Simulation summary

Calculations on a bilayer with LaOCl on top of MoS₂ with r²SCAN+rVV10 with HSE06 band edges (remark: this method failed a lab check: barrier for holes) yield a hole barrier from the lower sheet into the upper of 1.82 eV.

Calculations on BiGa₄As₃ [#215] with r²SCAN yield a work of adhesion to MgO(001) by r2SCAN of 0.11 J/m² and a wetting ratio with MgO(001) by r2SCAN of 0.11.

With r²SCAN, we obtain for an AlZr/amorphous SiO₂ stack (remark: a learned potential made the glass) an effective work function of 3.79 eV, a work function of the parted electrode of 3.85 eV and a unrelaxed work of separation of 1.10 J/m².

With r²SCAN+rVV10, we obtain for a bilayer with PbI₂ on top of MoₓW₁₋ₓTe₂ (x = 0.5) a binding energy of 11.6 meV/Å², a spacing of 3.86 Å and an interface dipole of -0.0275 eV.